Computed values

- monoclinic KSbBr4 (C2/m, monoclinic): PBEsol+D3 hole effective mass (harmonic mean over directions) 0.715 m₀, polycrystalline shear modulus in the Voigt-Reuss-Hill approximation 9.50 GPa, isotropic Young's modulus in the Voigt–Reuss–Hill (VRH) scheme 25.12 GPa, isotropic Poisson ratio (VRH) 0.322
- WO3 (Pm-3m), at 10 GPa: MN12-SX calculated min. direct gap 3.254 eV [experiment: WO3 (P21/c) at ambient pressure: smallest direct gap = 3.5 eV (direct optical gap, photoelectrochemical)]